DFT results

1. N atom adsorbed on bare TaC(100), θ = 0.78 nm⁻²: RPBE shortest bond from adsorbate N to surface Ta 2.20 Å